| crystal | system | functional | Wiberg bond order from Cu to the ligand's ring N | Wiberg bond order from Cu to the ligand's amine N | Wiberg bond order from Cu to water |
|---|---|---|---|---|---|
| [Cu(C₆H₈N₃O₂)(H₂O)](aq) | distorted trigonal planar, singlet, ligand bound by 1 amine N and 1 ring N, protonated at ring N; ligand, in any protonation state: L-histidinate | ωB97M-V/SMD//B3LYP-D4 with no outer waters | 0.23 | 0.13 | 0.14 |